{"formula": "Ba2Ga3Si", "sg": "No. 191", "case": "-2% isotropic strain within the (11-20) plane", "xc": "LDA", "near-Fermi-level density of states (DOS, window half-width ≈ 0.4 eV) [states/eV per atom]": 0.485}
{"formula": "Mg6Ga3Si2Ge", "sg": "No. 5", "case": "-2.4% isotropic strain within the (001) plane", "xc": "HSE", "near-Fermi-level density of states (DOS, window half-width ≈ 0.4 eV) [states/eV per atom]": 0.165, "E_strain [meV atom⁻¹]": 10.62, "average in-plane stress (σxx + σyy)/2 (tensile > 0) [GPa]": -3.556}
{"formula": "GaPV2O8", "sg": "No. 12", "xc": "WC", "near-Fermi-level density of states (DOS, window half-width ≈ 0.4 eV) [states/eV per atom]": 0.384, "spin polarization ratio near the Fermi energy [%]": 97.37, "highest spin moment of any atom [μ_B]": 0.913}
{"formula": "Ba4LaNd3N4", "sg": "I4mm", "xc": "HSE", "near-Fermi-level density of states (DOS, window half-width ≈ 0.4 eV) [states/eV per atom]": 0.536, "spin polarization ratio near the Fermi energy [%]": 32.41, "highest spin moment of any atom [μ_B]": 2.981}
{"formula": "Ca4Zn", "sg": "No. 139", "xc": "r²SCAN", "near-Fermi-level density of states (DOS, window half-width ≈ 0.4 eV) [states/eV per atom]": 0.921}
{"formula": "V3PtS3Se5", "sg": "P3m1", "case": "on the lattice of Sn3PtS3Se5", "xc": "rVV10", "near-Fermi-level density of states (DOS, window half-width ≈ 0.4 eV) [states/eV per atom]": 0.815, "spin polarization ratio near the Fermi energy [%]": 76.39, "highest spin moment of any atom [μ_B]": 1.516}
{"formula": "TiTaCu4", "sg": "No. 71", "xc": "r²SCAN", "near-Fermi-level density of states (DOS, window half-width ≈ 0.4 eV) [states/eV per atom]": 0.398, "maximum zone-centre phonon frequency ω_max of the modelled cell [cm^-1]": 305.9}
{"formula": "MgGe2", "sg": "No. 166", "xc": "GGA-PBEsol", "near-Fermi-level density of states (DOS, window half-width ≈ 0.4 eV) [states/eV per atom]": 0.266}